Calculated properties

dimer-reconstructed Si(100)-(2×1) surface with each dimer atom capped by one H, etch step (*Ge)2(*SiH)SiH + H2O2(g) → (*Ge)2SiH(OH) + *SiH(OH) (H2O2 breaking the Si-Si dimer bond; Ge in place of two of the site's Si neighbours), in-plane supercell area: 1.18 nm2 by RPBE//r2SCAN+rVV10 (remark: not checked against measurements) → adsorption energy before reaction (negative if bound) 0.10 eV, reaction energy (from the separated reactants to the product, at the best site found) -4.36 eV
α-cristobalite SiO2(101) with 4.9 single silanols per nm², etch step (*O)2SiF2 + FNO(g) → (*O)SiF3 + *ONO (FNO breaking the Si-O back bond; once the site has reacted with 1 HF), 1.63 nm² cell by HSE06-D3(BJ)//r2SCAN+rVV10 with a CCSD(T) cluster correction (remark: not checked against measurements) → adsorption energy before reaction (negative if bound) -0.45 eV, reaction energy (from the separated reactants to the product) -0.15 eV